Formula; Symmetry; Method; Remark; Energy of formation [eV/atom]; lab value
rhombohedral CdCaC2O6; R-3; MACE-MPA-0 (machine-learned potential); -; -2.0; -
monoclinic Al3Ru2La3; C2/m; PET-OMat-S (machine-learned potential); -; -0.4; -
orthorhombic silver antimony telluride; Amm2; RPA@r2SCAN; doubtful: it includes the strain energy of another functional's geometry; 0.0; AgSbTe2 (Fm-3m): formation enthalpy -44.5 kJ/mol, or -0.115 eV/atom (298 K, EMF)
Ta3VMoC5; Cm; r2SCAN meta-GGA; -; -0.5; -
cubic IrBa3O6; Fm-3m; DFT (PBEsol); -; -2.0; -
tetragonal AgCo8; I4/mmm; r2SCAN meta-GGA; doubtful: it includes the strain energy of another functional's geometry; 0.2; -
cubic manganese(III) oxide; -; vdW-DF-C09; -; -1.8; formation enthalpy -959 kJ/mol (cubic)
Zr4FeNiAs2; Pm; rVV10; -; -0.7; -